Relaxed structures from a DFT study of an O vacancy near the interface of HfO2 on Si(001)

They can include metastable forms and reference structures, such as a clean host or a free molecule. Learned potentials proposed many of the starting structures, and made any amorphous part.

A reaction's end (H6Hf39O89Si104, charge +2), relaxed in r2SCAN:
238
Lattice="10.8885 0 0 0 10.8885 0 -0.3885 -0.5417 31.6355" pbc="T T T"
O 1.291 9.32 0.141
O 1.193 4.125 0.241
Si 7.617 8.341 0.37
Si 0.147 10.472 0.414
Si 5.33 10.671 0.42
Si 2.405 3.05 0.527
Si 7.423 3.152 0.716
Si 5.808 4.949 0.724
Si 10.876 5.165 0.652
Si 2.361 8.196 0.671
Si 1.234 1.293 1.675
Si 9.303 9.449 1.673
Si 6.517 1.303 1.815
Si 9.294 3.993 1.898
Si 3.958 4.079 1.924
Si 6.681 6.763 1.891
Si 3.902 9.465 1.869
Si 1.133 6.719 1.969
Si 10.71 2.573 3.13
Si 7.99 10.833 3.091
Si 2.536 -0.015 3.169
Si 5.262 8.091 3.217
Si 10.605 8.121 3.184
Si 5.2 2.62 3.265
Si 2.572 5.411 3.269
Si 8.04 5.432 3.277
Si 9.336 1.267 4.52
Si 1.172 3.982 4.518
Si 1.136 9.488 4.504
Si 6.646 9.482 4.512
Si 3.861 1.28 4.617
Si 6.613 4.024 4.554
Si 3.897 6.77 4.616
Si 9.367 6.768 4.638
Si 5.273 -0.081 5.905
Si 10.677 -0.075 5.906
Si 7.986 2.648 5.888
Si 2.505 2.657 5.936
Si 5.253 5.373 5.936
Si 10.739 5.363 5.913
Si 2.497 8.132 5.904
Si 7.967 8.129 5.926
Si 9.348 4.012 7.247
Si 1.141 1.292 7.27
Si 6.621 1.29 7.272
Si 3.881 4.013 7.297
Si 1.184 6.735 7.29
Si 6.616 6.753 7.271
Si 3.89 9.461 7.256
Si 9.331 9.463 7.297
Si 2.528 -0.064 8.597
Si 5.252 2.642 8.641
Si 10.687 2.66 8.627
Si 7.992 5.384 8.594
Si 5.233 8.091 8.622
Si 10.688 8.086 8.644
Si 7.967 -0.07 8.656
Si 2.534 5.377 8.668
Si 3.86 1.276 9.991
Si 9.337 1.309 9.992
Si 1.152 4.003 10.015
Si 6.636 4.037 9.955
Si 3.917 6.73 10.016
Si 9.33 6.711 10.004
Si 6.578 9.444 9.999
Si 1.194 9.459 9.964
Si 10.733 -0.053 11.306
Si 7.988 2.703 11.326
Si 7.918 8.039 11.342
Si 2.544 8.105 11.338
Si 5.2 -0.088 11.359
Si 2.513 2.632 11.372
Si 5.284 5.349 11.358
Si 10.69 5.363 11.388
Si 6.552 1.374 12.606
Si 9.334 9.448 12.555
Si 3.91 3.984 12.701
Si 1.218 6.73 12.692
Si 1.158 1.28 12.765
Si 9.323 4.016 12.779
Si 6.599 6.675 12.793
Si 3.866 9.425 12.772
Si 7.969 -0.005 13.778
Si 10.669 8.104 13.925
Si 2.502 -0.09 14.145
Si 5.24 2.645 14.114
Si 10.712 2.669 14.144
Si 2.625 5.377 14.061
Si 5.196 8.016 14.138
Si 7.956 5.317 14.208
Si 6.695 9.516 15.121
Si 9.192 1.268 15.295
Si 9.464 6.711 15.377
Si 1.101 9.371 15.399
Si 3.936 1.21 15.521
Si 1.257 4.068 15.459
Si 6.542 3.959 15.617
Si 3.892 6.653 15.643
Si 8.139 8.286 16.416
Si 10.329 10.57 16.523
Si 1.97 7.587 16.644
Si 5.545 -0.11 16.691
Si 0.331 5.845 16.698
Si 7.629 2.231 16.791
Si 2.873 2.923 16.754
Si 5.072 5.105 17.135
O 9.189 9.45 17.198
O 7.04 7.561 17.34
O 6.547 1.06 17.366
O 3.944 3.887 17.647
H 2.139 2.251 17.943
O 4.999 9.797 17.92
O 10.606 0.416 17.988
H 8.322 2.762 17.991
H 2.131 8.02 18.052
O -0.009 5.427 18.224
O 5.679 5.689 18.548
H 4.93 1.352 18.714
Hf 5.994 7.952 18.977
Hf 9.227 10.214 19.26
O 7.691 9.01 19.39
O 4.391 1.151 19.501
Hf 0.95 1.359 19.479
O 1.69 10.289 19.49
O 3.916 7.874 19.561
Hf 3.673 9.893 19.643
O 10.641 2.883 19.741
O 8.154 0.913 19.901
O 8.595 6.173 19.875
Hf 10.15 4.898 19.971
O 6.019 2.993 20.111
Hf 4.003 3.304 20.334
O 10.099 8.801 20.335
O 2.526 4.669 20.497
Hf 6.878 4.966 20.486
O 5.454 9.82 20.602
O 8.555 3.793 20.668
O 6.516 7.135 20.716
O 10.563 0.436 20.761
Hf 6.357 0.866 20.828
O 2.25 2.05 20.855
O 4.865 5.097 21.113
Hf 3.349 6.657 21.177
Hf 8.358 7.879 21.177
Hf 9.251 2.046 21.406
O 0.373 5.347 21.548
Hf 0.883 9.614 21.496
O 1.56 7.707 21.586
O 2.981 10.179 21.561
O 7.583 9.994 21.881
O 7.369 1.945 22.224
O 4.058 2.934 22.299
Hf 1.683 3.907 22.322
O 4.44 7.744 22.329
O 9.166 6.432 22.429
O -0.178 2.876 22.53
O 6.955 4.976 22.519
O 5.233 0.534 22.612
Hf 3.197 0.87 22.818
Hf 5.695 9.186 22.805
O 10.241 8.821 22.884
O 3.065 5.498 22.959
Hf 0.185 6.83 23.03
O 1.152 -0.152 23.219
O 7.435 8.032 23.214
Hf 5.059 4.598 23.289
O 9.303 0.788 23.365
O 2.039 2.322 23.63
Hf 8.635 9.806 23.733
Hf 7.888 6.061 24.048
Hf 0.229 1.531 24.107
O 0.894 5.088 24.06
Hf 6.804 1.552 24.155
O 1.672 7.781 24.349
O 6.025 3.311 24.433
O 6.687 10.418 24.424
O 3.347 -0.221 24.504
O 5.782 6.062 24.524
O 5.001 8.648 24.777
O 9.974 6.707 24.85
Hf 2.648 6.052 25.001
O 3.709 4.304 25.118
O 8.584 4.478 25.236
Hf 1.68 9.602 25.324
O 0.3 2.917 25.542
O 5.145 1.388 25.616
O 8.881 9.674 25.706
O 0.763 0.453 25.78
O 8.043 1.569 25.761
Hf 10.559 4.858 25.801
O 7.695 7.127 25.831
Hf 4.804 10.323 25.955
Hf 5.721 7.314 26.13
Hf 4.426 3.055 26.458
O 3.705 6.901 26.502
O 1.45 5.734 26.579
Hf 9.45 7.823 26.601
O 0.375 8.769 26.725
O 3.068 9.55 26.807
Hf 7.85 3.334 26.891
O 5.998 4.238 26.917
O 6.247 9.236 27.069
Hf 8.052 -0.107 27.351
Hf 0.526 1.878 27.379
O 2.552 2.742 27.359
O 9.835 3.445 27.364
O 9.922 6.048 27.526
O 9.856 0.557 27.87
O 4.53 0.343 27.973
O 7.124 1.716 28.021
O 6.171 6.769 28.118
Hf 2.442 6.745 28.187
O 8.944 8.961 28.223
O 1.466 0.276 28.554
O 3.747 5.306 28.661
Hf -0.043 9.782 28.734
O 4.788 2.973 28.765
O 7.877 4.343 28.763
Hf 5.917 4.928 28.916
Hf 3.139 9.99 28.872
Hf 10.164 4.683 29.046
O 1.641 8.53 29.019
O 0.582 3.028 29.097
O 6.953 -0.433 29.214
Hf 2.558 3.661 29.184
O 1.272 5.425 29.202
O 4.306 8.37 29.157
Hf 6.315 8.499 29.221
Hf 5.683 1.193 29.317
O 7.454 7.327 30.465
O 10.217 10.296 30.533
O 4.402 -0.095 30.61
O 2.806 2.42 30.733
O 5.346 4.862 30.803
H 7.221 2.28 30.857
O 9.797 5.147 30.922
H 2.628 6.987 31.143
O 6.043 8.97 31.533

A reaction's end (H6Hf39O89Si104, charge +2), relaxed in r2SCAN:
238
Lattice="10.8885 0 0 0 10.8885 0 -0.3885 -0.5417 31.6355" pbc="T T T"
O 1.302 9.342 0.146
O 1.19 4.142 0.248
Si 7.627 8.36 0.381
Si 0.145 10.482 0.41
Si 5.338 10.683 0.42
Si 2.398 3.064 0.531
Si 10.867 5.18 0.644
Si 7.426 3.168 0.716
Si 5.811 4.963 0.724
Si 2.367 8.211 0.669
Si 1.227 1.31 1.67
Si 9.307 9.469 1.682
Si 6.517 1.322 1.816
Si 9.292 4.012 1.899
Si 3.957 4.098 1.919
Si 6.681 6.782 1.891
Si 3.905 9.483 1.865
Si 1.127 6.738 1.959
Si 7.994 -0.028 3.09
Si 10.711 2.595 3.126
Si 2.538 0.007 3.159
Si 5.265 8.114 3.212
Si 10.611 8.144 3.183
Si 5.203 2.645 3.261
Si 2.572 5.436 3.26
Si 8.043 5.456 3.275
Si 9.337 1.296 4.517
Si 1.172 4.009 4.508
Si 6.614 4.052 4.548
Si 1.14 9.516 4.497
Si 6.647 9.51 4.505
Si 3.859 1.307 4.607
Si 3.897 6.798 4.606
Si 9.368 6.795 4.633
Si 5.275 -0.048 5.894
Si 10.681 -0.044 5.896
Si 2.507 2.688 5.925
Si 7.99 2.682 5.88
Si 5.256 5.408 5.925
Si 10.743 5.393 5.903
Si 2.502 8.165 5.895
Si 7.969 8.161 5.916
Si 9.35 4.049 7.238
Si 3.892 9.498 7.245
Si 1.141 1.326 7.261
Si 6.623 1.326 7.258
Si 3.882 4.049 7.278
Si 1.186 6.77 7.276
Si 6.616 6.792 7.261
Si 9.333 9.498 7.283
Si 2.533 -0.024 8.586
Si 7.97 -0.031 8.639
Si 5.256 2.685 8.619
Si 10.691 2.701 8.616
Si 2.542 5.416 8.648
Si 7.997 5.427 8.581
Si 5.238 8.135 8.61
Si 10.691 8.124 8.625
Si 6.634 4.083 9.932
Si 1.189 9.499 9.946
Si 3.87 1.323 9.969
Si 9.337 1.348 9.976
Si 1.161 4.048 9.995
Si 3.918 6.772 9.995
Si 9.334 6.759 9.989
Si 6.586 9.489 9.987
Si 5.207 -0.034 11.34
Si 10.729 -0.015 11.293
Si 2.524 2.679 11.348
Si 7.985 2.752 11.3
Si 5.298 5.408 11.336
Si 2.547 8.149 11.311
Si 7.93 8.093 11.33
Si 10.699 5.409 11.364
Si 6.57 1.417 12.591
Si 9.327 9.505 12.562
Si 1.168 1.325 12.729
Si 3.916 4.047 12.669
Si 9.324 4.065 12.739
Si 1.203 6.795 12.672
Si 3.868 9.473 12.731
Si 6.614 6.733 12.776
Si 7.971 0.051 13.806
Si 10.662 8.159 13.931
Si 2.651 5.466 14.023
Si 2.497 -0.059 14.105
Si 5.269 2.738 14.088
Si 10.698 2.699 14.085
Si 5.211 8.097 14.1
Si 7.985 5.374 14.178
Si 6.672 9.585 15.144
Si 9.222 1.323 15.31
Si 1.181 4.157 15.376
Si 9.457 6.77 15.391
Si 1.103 9.423 15.401
Si 3.982 1.206 15.451
Si 6.596 4.034 15.597
Si 3.921 6.75 15.599
Si 3.055 3.155 16.25
Si 8.096 8.328 16.434
Si 2.003 7.649 16.635
Si 10.326 10.603 16.553
Si 0.344 5.925 16.715
Si 5.565 -0.036 16.761
Si 7.664 2.299 16.794
Si 5.126 5.227 17.065
O 9.168 9.488 17.195
O 6.617 1.109 17.333
O 3.943 3.994 17.349
O 6.974 7.613 17.334
H 2.39 1.582 17.882
O 10.624 0.402 18.028
H 8.353 2.845 17.989
H 2.196 8.073 18.039
O 4.979 9.88 17.955
O 0.027 5.456 18.221
H 2.856 1.484 18.487
O 5.635 5.728 18.535
Hf 5.96 7.951 19.041
Hf 9.205 10.191 19.29
O 7.703 8.966 19.394
Hf 0.881 1.312 19.611
O 3.904 7.869 19.593
O 1.668 10.244 19.58
O 10.643 2.885 19.657
Hf 3.683 9.963 19.727
O 8.59 6.134 19.847
O 8.117 0.889 19.903
O 4.369 1.068 19.872
Hf 10.149 4.874 19.96
O 6.053 3.019 20.058
O 10.109 8.761 20.326
Hf 4.07 3.178 20.419
O 2.564 4.548 20.497
Hf 6.885 4.932 20.513
O 5.494 9.691 20.617
O 8.576 3.771 20.706
O 6.529 7.095 20.742
O 10.497 0.395 20.824
Hf 6.273 0.804 20.791
O 2.164 2.01 20.982
O 4.88 5.042 21.154
Hf 3.367 6.593 21.174
Hf 8.381 7.849 21.192
Hf 9.162 2.001 21.448
O 0.383 5.289 21.532
Hf 0.89 9.529 21.52
O 1.555 7.626 21.604
O 2.98 10.052 21.65
O 7.627 9.911 21.879
O 7.285 1.909 22.21
Hf 1.663 3.835 22.303
O 4.137 2.826 22.358
O 9.165 6.365 22.416
O 4.445 7.655 22.355
O -0.202 2.813 22.518
O 6.964 4.917 22.546
O 5.243 0.408 22.648
Hf 3.201 0.807 22.825
Hf 5.706 9.104 22.81
O 10.222 8.75 22.876
O 3.058 5.414 22.961
Hf 0.178 6.763 23.033
O 1.116 -0.211 23.237
O 7.448 7.975 23.242
Hf 5.07 4.541 23.323
O 9.244 0.779 23.392
O 2.04 2.27 23.646
Hf 8.637 9.763 23.743
Hf 0.222 1.486 24.103
Hf 6.782 1.485 24.148
O 0.876 5.036 24.062
Hf 7.888 6.021 24.054
O 1.657 7.731 24.358
O 6.709 10.349 24.446
O 3.309 -0.265 24.532
O 6.065 3.272 24.485
O 5.776 6.021 24.536
O 4.988 8.605 24.781
O 9.957 6.662 24.852
Hf 2.64 5.997 24.988
O 3.711 4.251 25.129
O 8.581 4.432 25.23
Hf 1.662 9.554 25.335
O 0.288 2.867 25.545
O 5.121 1.335 25.588
O 8.902 9.625 25.716
O 0.733 0.398 25.788
O 8.024 1.511 25.77
Hf 10.546 4.806 25.799
O 7.682 7.072 25.853
Hf 4.787 10.276 25.955
Hf 5.707 7.272 26.14
Hf 4.413 2.996 26.464
O 3.689 6.851 26.499
O 1.438 5.677 26.568
Hf 9.436 7.776 26.61
O 0.375 8.703 26.756
O 3.061 9.495 26.822
Hf 7.818 3.296 26.861
O 5.966 4.208 26.924
O 6.245 9.204 27.07
Hf 8.038 -0.134 27.337
Hf 0.504 1.831 27.381
O 2.533 2.702 27.36
O 9.802 3.388 27.359
O 9.913 5.994 27.523
O 9.84 0.509 27.878
O 4.51 0.327 27.963
O 7.097 1.694 28.009
O 6.158 6.742 28.13
Hf 2.389 6.697 28.165
O 8.924 8.913 28.232
O 1.45 0.234 28.558
O 3.713 5.289 28.678
Hf -0.054 9.738 28.737
O 4.762 2.951 28.774
O 7.858 4.315 28.752
Hf 5.895 4.9 28.908
Hf 3.136 9.951 28.872
Hf 10.119 4.632 29.038
O 1.647 8.489 29.035
O 0.555 2.987 29.097
O 6.95 -0.444 29.21
Hf 2.53 3.635 29.176
O 1.234 5.386 29.193
O 4.35 8.393 29.202
Hf 6.347 8.482 29.216
Hf 5.664 1.171 29.306
O 7.48 7.336 30.487
O 10.199 10.279 30.532
O 4.401 -0.079 30.622
O 2.792 2.417 30.74
O 5.349 4.867 30.805
H 7.231 2.295 30.862
O 9.776 5.136 30.914
H 2.632 6.994 31.148
O 6.062 8.989 31.551

A reaction's end (H6Hf39O89Si104, charge +2), relaxed in r2SCAN:
238
Lattice="10.8885 0 0 0 10.8885 0 -0.3885 -0.5417 31.6355" pbc="T T T"
O 1.297 9.323 0.144
O 1.195 4.117 0.236
Si 7.612 8.333 0.368
Si 0.149 10.472 0.417
Si 5.323 10.657 0.431
Si 2.413 3.048 0.517
Si -0.007 5.16 0.649
Si 7.424 3.147 0.714
Si 5.809 4.943 0.719
Si 2.362 8.194 0.676
Si 1.24 1.293 1.674
Si 9.302 9.446 1.669
Si 6.516 1.298 1.814
Si 9.296 3.991 1.894
Si 3.96 4.077 1.922
Si 6.68 6.757 1.89
Si 3.899 9.459 1.882
Si 1.134 6.715 1.97
Si 10.715 2.574 3.128
Si 7.992 10.831 3.09
Si 2.536 -0.014 3.175
Si 5.266 8.086 3.221
Si 10.606 8.12 3.183
Si 5.202 2.619 3.265
Si 2.576 5.41 3.27
Si 8.043 5.43 3.277
Si 9.339 1.268 4.518
Si 1.175 3.983 4.52
Si 1.135 9.489 4.506
Si 6.649 9.482 4.515
Si 3.864 1.281 4.62
Si 6.615 4.023 4.554
Si 3.9 6.768 4.62
Si 9.368 6.769 4.639
Si 5.277 -0.078 5.908
Si 10.678 -0.072 5.907
Si 7.991 2.65 5.888
Si 2.509 2.66 5.94
Si 5.257 5.374 5.939
Si 10.742 5.366 5.916
Si 2.5 8.135 5.906
Si 7.97 8.131 5.929
Si 9.35 4.015 7.249
Si 1.143 1.296 7.272
Si 6.627 1.294 7.274
Si 3.884 4.017 7.301
Si 1.187 6.74 7.293
Si 6.618 6.757 7.275
Si 3.892 9.465 7.258
Si 9.334 9.467 7.3
Si 2.531 -0.059 8.6
Si 5.26 2.647 8.643
Si 10.692 2.667 8.63
Si 7.996 5.389 8.597
Si 5.237 8.097 8.626
Si 10.693 8.094 8.646
Si 7.972 -0.063 8.661
Si 2.539 5.385 8.672
Si 3.867 1.282 9.99
Si 9.344 1.317 9.997
Si 1.156 4.011 10.018
Si 6.639 4.045 9.96
Si 3.918 6.74 10.023
Si 9.334 6.719 10.005
Si 1.196 9.467 9.97
Si 6.581 9.452 10.004
Si 10.741 -0.041 11.317
Si 7.996 2.712 11.329
Si 7.925 8.049 11.343
Si 2.545 8.115 11.347
Si 5.202 -0.08 11.364
Si 2.524 2.642 11.369
Si 5.288 5.36 11.364
Si 10.696 5.375 11.392
Si 6.557 1.386 12.606
Si 9.338 9.459 12.56
Si 3.911 3.997 12.707
Si 1.219 6.741 12.705
Si 1.18 1.292 12.769
Si 9.332 4.028 12.782
Si 6.606 6.69 12.794
Si 3.866 9.435 12.781
Si 7.962 -0.002 13.78
Si 10.672 8.121 13.937
Si -0.149 2.689 14.139
Si 5.248 2.66 14.113
Si 2.624 5.385 14.075
Si 5.2 8.029 14.141
Si 2.517 -0.072 14.167
Si 7.965 5.335 14.207
Si 6.671 9.542 15.136
Si 9.222 1.278 15.26
Si 9.458 6.735 15.388
Si 1.104 9.39 15.416
Si 3.963 1.236 15.538
Si 1.26 4.085 15.491
Si 6.543 3.986 15.613
Si 3.899 6.664 15.645
Si 8.106 8.297 16.421
Si 10.301 10.568 16.524
Si 5.574 -0.056 16.734
Si 7.66 2.25 16.731
Si 0.337 5.887 16.708
Si 1.987 7.609 16.651
Si 2.891 2.933 16.767
Si 5.076 5.125 17.15
O 9.155 9.464 17.201
O 6.66 1.055 17.338
O 6.999 7.574 17.338
O 3.951 3.903 17.673
H 2.175 2.234 17.948
H 8.342 2.828 17.931
O 10.542 0.433 17.988
O 5.039 9.853 17.961
H 2.162 8.018 18.064
O -0.002 5.532 18.252
H 9.861 2.741 18.603
O 5.672 5.708 18.569
Hf 5.979 7.952 19.006
O 10.579 2.924 19.237
Hf 9.164 10.244 19.268
Hf 0.987 1.287 19.446
O 7.688 8.989 19.393
O 1.72 10.323 19.431
O 3.936 7.933 19.584
Hf 3.741 10.041 19.67
O 4.321 1.16 19.827
O 8.592 6.179 19.844
O 8.085 0.937 19.932
Hf 10.133 4.977 19.977
O 6.043 3.057 20.084
Hf 4.015 3.31 20.241
O 10.106 8.841 20.31
O 2.572 4.73 20.455
Hf 6.896 4.968 20.512
O 8.627 3.755 20.642
O 5.498 9.818 20.646
O 10.54 0.492 20.733
Hf 6.208 0.962 20.781
O 2.05 2.244 20.789
O 6.541 7.137 20.754
O 4.891 5.11 21.122
Hf 3.368 6.684 21.149
Hf 8.375 7.919 21.207
Hf 9.139 1.981 21.49
O 0.401 5.332 21.531
Hf 0.859 9.591 21.501
O 1.549 7.702 21.579
O 2.915 10.179 21.57
O 7.693 9.906 21.876
O 7.281 1.965 22.247
O 4.017 2.927 22.229
Hf 1.724 3.895 22.268
O 4.439 7.76 22.348
O -0.179 2.843 22.431
O 9.174 6.397 22.397
O 6.975 4.905 22.537
O 5.231 0.502 22.649
Hf 3.205 0.839 22.825
Hf 5.738 9.164 22.791
O 3.067 5.501 22.941
O 10.24 8.79 22.865
Hf 0.191 6.803 23.025
O 1.109 -0.171 23.23
Hf 5.036 4.582 23.264
O 7.463 7.999 23.258
O 9.266 0.812 23.382
O 2.04 2.31 23.597
Hf 8.653 9.789 23.755
Hf 7.896 6.032 24.045
Hf 0.233 1.547 24.08
O 0.89 5.078 24.053
Hf 6.776 1.515 24.185
O 1.657 7.78 24.341
O 6.73 10.386 24.394
O 3.324 -0.218 24.519
O 5.908 3.252 24.45
O 5.789 6.034 24.506
O 9.963 6.694 24.841
O 5.014 8.643 24.779
Hf 2.643 6.052 24.986
O 3.683 4.304 25.097
O 8.587 4.445 25.237
Hf 1.649 9.596 25.323
O 0.306 2.915 25.525
O 5.17 1.324 25.663
O 8.876 9.65 25.729
O 0.735 0.452 25.76
O 8.027 1.55 25.781
Hf 10.567 4.851 25.796
O 7.7 7.078 25.848
Hf 4.769 10.279 25.984
Hf 5.729 7.289 26.117
Hf 4.455 3.052 26.404
O 3.713 6.893 26.487
O 1.454 5.736 26.572
Hf 9.441 7.801 26.615
O 0.361 8.76 26.723
O 3.035 9.531 26.814
Hf 7.872 3.314 26.918
O 6.019 4.221 26.906
O 6.241 9.209 27.073
O 2.571 2.719 27.326
Hf 8.047 -0.123 27.369
Hf 0.537 1.864 27.366
O 9.859 3.433 27.365
O 9.934 6.03 27.529
O 9.855 0.546 27.87
O 4.522 0.297 27.999
O 7.134 1.701 28.051
O 6.168 6.751 28.114
Hf 2.466 6.742 28.183
O 8.943 8.943 28.236
O 1.463 0.263 28.547
O 3.766 5.289 28.636
O 4.794 2.951 28.747
Hf -0.052 9.771 28.738
O 7.886 4.327 28.769
Hf 5.924 4.908 28.91
Hf 3.121 9.972 28.897
Hf 10.206 4.671 29.048
O 1.624 8.514 29.023
O 0.612 3.01 29.086
O 4.275 8.329 29.142
O 6.941 -0.459 29.219
Hf 2.591 3.637 29.154
O 1.3 5.41 29.195
Hf 6.29 8.475 29.22
Hf 5.675 1.174 29.322
O 7.439 7.316 30.463
O 10.219 10.296 30.537
O 4.384 -0.123 30.618
O 2.821 2.416 30.726
O 5.341 4.847 30.796
H 7.222 2.273 30.856
O 9.813 5.146 30.915
H 2.631 6.987 31.148
O 6.03 8.954 31.536

A reaction's end (H6Hf39O89Si104, charge +2), relaxed in r2SCAN:
238
Lattice="10.8885 0 0 0 10.8885 0 -0.3885 -0.5417 31.6355" pbc="T T T"
O 1.305 9.34 0.149
O 1.19 4.14 0.251
Si 7.628 8.359 0.383
Si 0.146 10.478 0.41
Si 5.34 10.683 0.422
Si 2.4 3.062 0.532
Si 10.867 5.178 0.645
Si 7.426 3.166 0.719
Si 5.811 4.961 0.723
Si 2.369 8.208 0.673
Si 1.228 1.307 1.671
Si 9.309 9.467 1.685
Si 6.518 1.321 1.821
Si 9.293 4.011 1.902
Si 3.959 4.096 1.922
Si 6.681 6.78 1.892
Si 3.907 9.482 1.868
Si 1.128 6.736 1.962
Si 7.995 -0.03 3.094
Si 10.712 2.593 3.128
Si 2.539 0.005 3.163
Si 5.266 8.112 3.216
Si 10.612 8.141 3.188
Si 5.202 2.643 3.267
Si 2.573 5.433 3.263
Si 8.043 5.454 3.278
Si 9.338 1.294 4.521
Si 1.173 4.006 4.512
Si 1.141 9.513 4.502
Si 6.648 9.506 4.51
Si 3.858 1.303 4.614
Si 6.615 4.05 4.554
Si 3.897 6.795 4.61
Si 9.368 6.792 4.638
Si 5.276 -0.052 5.9
Si 10.681 -0.046 5.902
Si 2.506 2.686 5.933
Si 7.991 2.678 5.886
Si 5.256 5.405 5.931
Si 10.744 5.389 5.91
Si 2.503 8.161 5.901
Si 7.97 8.158 5.923
Si 9.351 4.044 7.246
Si 1.137 1.324 7.269
Si 6.625 1.322 7.265
Si 3.884 4.045 7.285
Si 1.188 6.765 7.283
Si 6.616 6.788 7.269
Si 3.893 9.494 7.252
Si 9.334 9.495 7.29
Si 2.533 -0.024 8.589
Si 7.971 -0.035 8.649
Si 5.259 2.681 8.627
Si 10.686 2.696 8.632
Si 7.998 5.423 8.588
Si 5.237 8.13 8.621
Si 10.693 8.12 8.631
Si 2.544 5.41 8.657
Si 6.638 4.077 9.942
Si 1.194 9.498 9.948
Si 3.871 1.319 9.975
Si 9.331 1.34 9.997
Si 1.164 4.041 10.005
Si 3.92 6.764 10.008
Si 9.336 6.754 9.995
Si 6.588 9.486 9.997
Si 10.734 -0.024 11.305
Si 7.976 2.748 11.326
Si 5.302 5.397 11.348
Si 7.931 8.087 11.339
Si 2.548 8.151 11.314
Si 5.205 -0.037 11.35
Si 2.528 2.671 11.36
Si 10.703 5.407 11.369
Si 6.545 1.416 12.623
Si 9.327 9.499 12.572
Si 1.175 1.313 12.742
Si 3.913 4.044 12.685
Si 9.335 4.06 12.749
Si 1.203 6.802 12.671
Si 3.872 9.467 12.742
Si 6.617 6.726 12.786
Si 7.973 0.053 13.808
Si 10.658 8.146 13.945
Si 2.651 5.484 14.013
Si 2.496 -0.08 14.125
Si -0.17 2.699 14.095
Si 5.233 2.735 14.146
Si 5.216 8.092 14.111
Si 7.994 5.366 14.184
Si 6.701 9.566 15.145
Si 9.234 1.32 15.304
Si 1.246 4.14 15.359
Si 9.477 6.738 15.412
Si 1.106 9.397 15.417
Si 3.962 1.141 15.53
Si 6.612 4.029 15.609
Si 3.926 6.743 15.607
Si 3.081 3.102 16.322
Si 8.123 8.31 16.441
Si 10.337 10.601 16.549
Si 0.364 5.864 16.728
Si 2 7.619 16.657
Si 5.606 -0.065 16.771
Si 7.684 2.292 16.797
Si 5.152 5.23 17.068
O 9.184 9.484 17.197
O 6.641 1.098 17.337
O 6.991 7.61 17.338
O 4 3.981 17.364
O 10.617 0.429 18.015
H 8.376 2.837 17.992
O 5.029 9.852 17.97
H 2.19 8.049 18.059
O 0.047 5.352 18.226
H 1.887 2.943 18.279
O 5.652 5.74 18.539
H 1.879 3.42 18.9
Hf 5.967 7.961 19.037
Hf 9.214 10.202 19.282
O 7.71 8.978 19.394
O 1.693 10.291 19.525
Hf 0.902 1.322 19.585
O 3.911 7.882 19.591
Hf 3.698 9.992 19.71
O 10.567 2.844 19.77
O 8.587 6.148 19.828
O 8.127 0.893 19.906
O 4.379 1.074 19.87
Hf 10.119 4.872 19.985
O 6.057 3.027 20.057
O 10.12 8.767 20.308
Hf 4.077 3.158 20.4
O 2.543 4.511 20.447
Hf 6.867 4.951 20.506
O 5.495 9.699 20.629
O 8.544 3.797 20.744
O 10.524 0.392 20.807
Hf 6.288 0.805 20.796
O 6.531 7.113 20.752
O 2.153 1.987 21.001
O 4.857 5.048 21.136
Hf 3.369 6.613 21.167
Hf 8.388 7.86 21.189
Hf 9.187 2.016 21.438
O 0.394 5.285 21.527
Hf 0.886 9.538 21.511
O 1.55 7.631 21.59
O 2.965 10.06 21.626
O 7.631 9.911 21.876
O 7.295 1.907 22.21
O 4.125 2.832 22.345
Hf 1.667 3.82 22.302
O 9.166 6.357 22.399
O 4.432 7.665 22.356
O 6.941 4.935 22.542
O 5.241 0.413 22.65
O -0.202 2.827 22.55
Hf 3.198 0.805 22.815
Hf 5.715 9.107 22.805
O 3.045 5.412 22.942
O 10.22 8.746 22.855
Hf 0.179 6.76 23.023
O 1.114 -0.221 23.24
O 7.456 7.977 23.24
Hf 5.059 4.545 23.314
O 9.262 0.771 23.378
O 2.046 2.263 23.655
Hf 8.643 9.767 23.74
Hf 7.882 6.022 24.046
Hf 0.225 1.482 24.109
Hf 6.777 1.488 24.141
O 0.874 5.035 24.06
O 1.653 7.73 24.349
O 6.717 10.351 24.435
O 3.31 -0.273 24.524
O 6.046 3.271 24.476
O 5.767 6.022 24.534
O 9.952 6.662 24.841
O 4.995 8.608 24.779
Hf 2.634 5.997 24.98
O 3.703 4.253 25.12
O 8.576 4.432 25.225
Hf 1.663 9.553 25.33
O 5.119 1.333 25.59
O 0.289 2.865 25.55
O 8.907 9.626 25.712
O 0.737 0.395 25.793
O 8.023 1.514 25.761
Hf 10.542 4.803 25.793
O 7.68 7.071 25.848
Hf 4.783 10.276 25.954
Hf 5.705 7.271 26.137
Hf 4.41 2.999 26.455
O 3.683 6.853 26.492
O 1.434 5.678 26.561
Hf 9.434 7.774 26.604
O 0.377 8.697 26.754
O 3.06 9.496 26.821
Hf 7.817 3.296 26.86
O 5.964 4.209 26.919
O 6.247 9.207 27.067
Hf 8.036 -0.135 27.333
Hf 0.504 1.83 27.384
O 2.534 2.703 27.359
O 9.799 3.387 27.358
O 9.91 5.992 27.517
O 9.839 0.507 27.877
O 4.509 0.325 27.964
O 7.096 1.693 28.003
O 6.156 6.742 28.128
Hf 2.383 6.697 28.157
O 8.921 8.91 28.227
O 1.449 0.232 28.561
O 3.71 5.292 28.673
Hf -0.055 9.735 28.733
O 4.763 2.952 28.77
O 7.854 4.315 28.75
Hf 5.891 4.9 28.906
Hf 3.137 9.95 28.874
Hf 10.117 4.631 29.036
O 1.649 8.486 29.033
O 0.554 2.987 29.098
O 6.952 -0.442 29.208
Hf 2.53 3.635 29.174
O 1.231 5.385 29.188
O 4.356 8.398 29.204
Hf 6.352 8.483 29.214
Hf 5.663 1.171 29.304
O 7.481 7.336 30.488
O 10.2 10.27 30.531
O 4.404 -0.077 30.626
O 2.792 2.419 30.739
O 5.347 4.864 30.803
H 7.232 2.291 30.865
O 9.778 5.132 30.913
H 2.634 6.99 31.151
O 6.065 8.991 31.553
